r2SCAN meta-GGA gives Si: the Si(001) surface with 1 B, 1 Cl and 4 H added, structure 0e9c39 an energy from the start of -4.81 eV. PBEsol gives SiC: 4H-SiC with 2 Al, 1 C and 1 N added, and 2 Si removed, in charge state −2, structure 214ebe an energy from the start of -1.31 eV.